First-principles data

Formula & Symmetry & System & Method & Remark & Average DOS within approximately ±0.4 eV of the Fermi level [states/eV per atom] \\
\hline
Cu4PtLa & P-6m2, #187 & Pt-site Ag (Ag_Pt), 1 in every 6 substituted & DFT (LDA) & - & 0.496 \\
Nb3Te4 & P63/m & In substituting for Nb, 1 in 18 & hybrid DFT (HSE06) & - & 0.240 \\
Sn2IrRhBa & P4/nmm, #129 & neutral Sn on the Rh site (Sn_Rh), 30-atom simulation cell & optB88-vdW & - & 0.640 \\
Ag4Al3 & R3 & - & r2SCAN+SOC & - & 0.287 \\
Ti3Se2 & I4/mmm & Cl substituting for Se, 1 in 10 & DFT (LDA) & - & 0.643 \\
ZnPd6Ta & P4/mmm, #123 & neutral Pd on the Ta site (Pd_Ta), 32-atom simulation cell & DFT (PBEsol) & - & 0.738 \\
Ga3Sr2 & Fdd2, #43 & Ga-site Al (Al_Ga) (10-fold site), 1 in every 18 substituted & HSEsol & - & 0.410 \\
Pd3Pt12V & P4/mmm, #123 & Pt-site Fe (Fe_Pt) (site 2 of 5), dopant: Fe, 4.17% & DFT (r2SCAN) & doubtful & 1.139 \\